Calculated properties

GeBr4 [I-42m]
functional: r2SCAN+D3(BJ)
lowest optical phonon at the zone centre (negative if imaginary): 38.72 cm⁻¹

InGa2AlSb4 [Amm2]
functional: PET-OMat-S (machine-learned potential)
lowest optical phonon at the zone centre (negative if imaginary): 31.35 cm⁻¹
mean lattice thermal conductivity at 300 K: 11.44 W/(m K)
mean lattice thermal conductivity at 300 K with a single isotope of each element: 11.55 W/(m K)